Calculated properties

Task: estimate the TPSSh result for potassium germanium fluoride [Fm-3m].
Answer: calculated band gap 8.01 eV

Task: estimate the DFT-PBEsol result for Sc3In3WO12 [R3].
Answer: calculated band gap 2.91 eV